Calculated properties

UPtSn [No. 189] by mBEEF → electronic density of states near the Fermi level (within about 0.2 eV) 0.834 states/eV per atom, electron spin polarization in an energy window around EF 54.29 %, largest atomic spin magnetic moment 2.616 Bohr magnetons
CoPtCu [No. 107], (100) slab, slab thickness = 6.7 Å by LDA → electronic density of states near the Fermi level (within about 0.2 eV) 1.150 states/eV per atom, electron spin polarization in an energy window around EF -62.98 %, largest atomic spin magnetic moment 1.843 Bohr magnetons
ZrS2I2 [C2/m], sheet, 2 layers by r2SCAN+D3(BJ) → energy of cleavage 0.21 J/m^2
Sr2Ir3AgSn4 [No. 115] by HSE → electronic density of states near the Fermi level (within about 0.4 eV) 0.512 states/eV per atom
Sc5N4 [No. 166], neutral vacant scandium site (VSc) (site 1 of 3), 36-atom cell, N-rich growth conditions by r²SCAN → formation energy 2.28 eV
Sr2PtSn6 [No. 164] by v2-sregTM → electronic density of states near the Fermi level (within about 0.2 eV) 0.448 states/eV per atom
LaAgZn2 [No. 62] by r²SCAN → electronic density of states near the Fermi level (within about 0.4 eV) 0.667 states/eV per atom
Mg3BN3 (magnesium boron nitride) [No. 194], arsenic incorporated on the magnesium sublattice (AsMg) (4-fold site), sublattice concentration 1/18 by GGA-PBEsol (remark: doubtful: the moment doesn't fit the electron count, so bands are partly filled on this k-mesh) → theoretical largest energy gap near the Fermi level 1.003 eV, theoretical occupied-unoccupied gap 0.000 eV